Calculated properties

## a-InGaZnO4, O atom (bonded to 1 In, 1 Ga and 1 Zn; 3.41 Å from the defect) at interstitial H (charge -1; as H on metal; nearest metals Ga at 1.6 Å, Zn at 2.9 Å, Ga at 3.2 Å, In at 3.2 Å and Ga at 3.3 Å)
HSE06 on r2SCAN geometries results
remark: such values missed their lab check; a learned potential made the glass; usually not the lowest form at this charge
¹⁷O C_Q: 5.41 MHz